DFT results

dicalcium ruthenate (No. 64) by r²SCAN → distance from O to its farthest first-shell neighbor 2.275 angstrom